DFT results

MgTlInCl4 (space group Cm) / r²SCAN+SOC (remark: doubtful) / mh* (harmonic average over directions) 2.413 m0
BeCuAuSiSe4 (space group I-4, #82) / PBEsol / formation energy per atom -0.28 eV atom⁻¹